DFT results

- ordered GaP0.5As0.5 (space group P3m1, No. 156): HSE lowest optical phonon at the zone centre (negative if imaginary) 43.53 cm⁻¹
- ordered Ta0.25Nb0.75Mo (space group Pmmm, No. 47), +0.8% uniaxial strain along [010]: PET-OMat-S (machine-learned potential) lowest optical phonon at the zone centre (negative if imaginary) 86.10 cm⁻¹
- CdThNAs (space group R-3m, No. 166), +1.5% uniaxial strain along [11-20], other dimensions held: r²SCAN lowest optical phonon at the zone centre (negative if imaginary) 59.44 cm⁻¹
- Cu7Si (space group Fm-3m, No. 225), -0.5% uniaxial strain along [110]: GGA-PBEsol lowest optical phonon at the zone centre (negative if imaginary) 87.07 cm⁻¹
- 1T-HfS2 (space group P-3m1), +3% shear strain between [1-100] and [11-20]: r²SCAN+D3(BJ) lowest optical phonon at the zone centre (negative if imaginary) 152.5 cm⁻¹, mean lattice thermal conductivity at 300 K 13.38 W/(m K), lattice thermal conductivity across the c axis at 300 K 18.61 W/(m K), mean lattice thermal conductivity at 300 K with a single isotope of each element 13.47 W/(m K)
- Zn5Co (space group R32, No. 155): GGA-PBEsol lowest optical phonon at the zone centre (negative if imaginary) 110.7 cm⁻¹
- Ti3Se (space group Cmcm): r²SCAN lowest optical phonon at the zone centre (negative if imaginary) 102.3 cm⁻¹
- AlB2N3 (space group Imm2, No. 44), at 4 GPa: GGA-PBEsol lowest optical phonon at the zone centre (negative if imaginary) 349.0 cm⁻¹, mean lattice thermal conductivity at 300 K 170.7 W/(m K), mean lattice thermal conductivity at 300 K with a single isotope of each element 181.2 W/(m K)
- TaYN2 (space group R-3m, No. 166): GGA-PBEsol lowest optical phonon at the zone centre (negative if imaginary) 128.8 cm⁻¹, resistivity from phonons at 300 K (in the basal plane) 32.22 μΩ cm, resistivity from phonons at 300 K (along c) 43.40 μΩ cm, electron-phonon coupling constant λ 0.964, electrons' mean free path at 300 K 2.989 nm
- In5CuCa (space group P4/mmm, No. 123): GGA-PBEsol lowest optical phonon at the zone centre (negative if imaginary) 56.80 cm⁻¹, resistivity from phonons at 300 K (in the basal plane) 14.75 μΩ cm, resistivity from phonons at 300 K (along c) 18.69 μΩ cm, electron-phonon coupling constant λ 0.591, electrons' mean free path at 300 K 7.683 nm
- tetragonal Nb4N3: PET-OMat-S (machine-learned potential) lowest optical phonon at the zone centre (negative if imaginary) 79.01 cm⁻¹
- BiMg2SbO6 (space group R-3, No. 148): GGA-PBEsol lowest optical phonon at the zone centre (negative if imaginary) 106.4 cm⁻¹, mean electronic relative permittivity 4.595, long-wavelength refractive index (mean over directions) 2.144, birefringence (extraordinary less ordinary index) 0.213
- RuNb2 (space group I4/mmm, No. 139): PET-MAD-S 1.6 (machine-learned potential) lowest optical phonon at the zone centre (negative if imaginary) 152.0 cm⁻¹
- Mg2HgZn2Se5 (space group I-4m2), at 1.5 GPa: r²SCAN lowest optical phonon at the zone centre (negative if imaginary) 23.54 cm⁻¹, mean electronic relative permittivity 6.028, long-wavelength refractive index (mean over directions) 2.455
- AlNiFeTa (space group F-43m, No. 216): GGA-PBEsol lowest optical phonon at the zone centre (negative if imaginary) 179.9 cm⁻¹
- Zn4Be4S7Se (space group P3m1, No. 156): r²SCAN lowest optical phonon at the zone centre (negative if imaginary) 41.06 cm⁻¹, mean lattice thermal conductivity at 300 K 20.59 W/(m K), lattice thermal conductivity across the c axis at 300 K 23.69 W/(m K), lattice thermal conductivity along the c axis at 300 K 14.41 W/(m K), mean lattice thermal conductivity at 300 K with a single isotope of each element 22.24 W/(m K)